With r2SCAN, we obtain for Pt2Al3 (P-3m1) a lowest optical phonon at the zone centre (negative if imaginary) of 112.5 cm⁻¹. Calculations on rhombohedral ordered CSi₁.₅Ge₂.₅ (R3m, #160) with PBEsol yield a lowest optical phonon at the zone centre (negative if imaginary) of 58.93 cm⁻¹. With MACE-MPA-0 (machine-learned potential), we obtain for monoclinic SnAuNaSe₂ (P2/c, #13) a volume of 28.3 Å³ per atom. With AM05, we obtain for trigonal HgPb₃Se₂Te₂ (P3m1, #156) an energy of formation of -0.26 eV per atom. Calculations on rhombohedral GaCdSbS (R3m, #160) with PBEsol yield an elastic constant C44 of 20.04 GPa, a Poisson's ratio (Hill average) of 0.307, a longitudinal speed of sound in a polycrystal of 4.114 km/s, a transverse speed of sound in a polycrystal of 2.172 km/s and an elastic Debye temperature of 242.3 K. Calculations on monoclinic Li₄HCl₂Br (P2/m, #10) with vdW-DF-cx yield a hole mass (harmonic mean over directions) of 1.701 m_e. With PBEsol, we obtain for tetragonal InCd₂AgSe₄ (I4̄2m, #121) a volume of 27.7 Å³ per atom. Calculations on monoclinic Zn₂Hg₃CdSe₆ (Cm, #8) with HSE06 yield an energy of formation of -0.55 eV per atom. Calculations on monoclinic WMoNb₄C₂N₄ (Cm, #8) with PET-MAD-S 1.6 (machine-learned potential) yield an energy of formation of -0.77 eV per atom. Calculations on monoclinic SrGeNb₂O₈ (C2/m, #12) (-2% (001) biaxial strain) with r2SCAN yield a lowest optical phonon at the zone centre (negative if imaginary) of 45.17 cm⁻¹. With LDA, we obtain for tetragonal Pt₂NbMg (P4/mmm, #123) a density of states within about 0.2 eV of the Fermi level of 0.365 states/eV per atom, a shear modulus (Hill average) of 102.0 GPa, a Young's modulus (Hill average) of 259.8 GPa, an elastic constant C11 of 364.8 GPa, an elastic constant C12 of 82.31 GPa and an elastic constant C13 of 143.2 GPa. Calculations on rhombohedral Ge₉C₅ (R3m, #160) with PBEsol yield an energy of formation of 0.43 eV per atom. Calculations on trigonal AlMoSi (P3₂12, #153) (lattice parameters set to TaAlSi values) with PBEsol yield a resistivity at 300 K of 59.3 μΩ cm. With r2SCAN, we obtain for orthorhombic Ni₄Li₂As₃P (Amm2, #38) a density of states within about 0.4 eV of the Fermi level of 0.544 states/eV per atom, a shear modulus (Hill average) of 24.17 GPa, a Young's modulus (Hill average) of 66.90 GPa, a highest zone-centre vibration of the computed cell of 366.8 cm⁻¹, an energy of mixing from LiNi2P2 and LiNi2As2 in the I4/mmm structure of 6.437 meV/atom and a Poisson's ratio (Hill average) of 0.384. With HSE06, we obtain for tetragonal Zn₂Hg₂BeSe₅ (I4̄m2, #119) (uniaxial strain ε = -1.2% along [100]) a lattice constant c of 29.73 Å, a density of 6.480 g/cm³, a mean distance to the nearest neighbour of 2.450 Å, a shortest distance from Zn to its first shell of neighbours of 2.455 Å, a longest distance from Zn to its first shell of neighbours of 2.470 Å and a mean transverse strain of 0.347 %. With vdW-DF3-opt2, we obtain for trigonal Ga₂Cu₂YMg (P3̄m1, #164) (lattice parameters set to MgYIr₂Ga₂ values) a density of states within about 0.2 eV of the Fermi level of 0.482 states/eV per atom.